DFT results

[DFT-HSE06] rhombohedral In2O6SnSr [R3, no. 146], calcium incorporated on the strontium sublattice (Ca_Sr), 1 out of 4: computed widest gap near the Fermi level = 3.081 eV, computed gap between filled and empty levels = 3.081 eV
[DFT (LDA)] rhombohedral MnS6Y2Zr [R3, no. 146], neutral zirconium-on-yttrium antisite (Zr_Y) (site 2 of 2), supercell size: 30 atoms: computed widest gap near the Fermi level = 0.481 eV, computed gap between filled and empty levels = 0.000 eV
[DD-RSH-CAM] monoclinic Hf3S6Se2Zr [Pm, no. 6], neutral zirconium-on-hafnium antisite (Zr_Hf) (site 1 of 3), supercell size: 24 atoms: computed widest gap near the Fermi level = 1.600 eV, computed gap between filled and empty levels = 1.600 eV
[DFT-HSE06] monoclinic Ag2CdSe3SiTe [Cm, no. 8], copper incorporated on the cadmium sublattice (Cu_Cd), 1 out of 4: computed widest gap near the Fermi level = 1.155 eV, computed gap between filled and empty levels = 0.000 eV